| formula | space group | case | method | frequency of the lowest Γ-point optical mode (negative values denote imaginary frequencies) [cm⁻¹] | direction-averaged optical dielectric constant | direction-averaged n(0) |
|---|---|---|---|---|---|---|
| mercury beryllium sulfide HgBe4S5 | I-4m2 | -3% [110] uniaxial strain | DFT (r2SCAN) | 21.31 | 5.705 | 2.388 |